Computed values

[r2SCAN meta-GGA] Sr2BeTiO5 [Imma]: average volume per atom = 11.8 Å³/atom
[r2SCAN meta-GGA] Ag8Mo3O12(AsO4) [P-4m2]: average volume per atom = 13.9 Å³/atom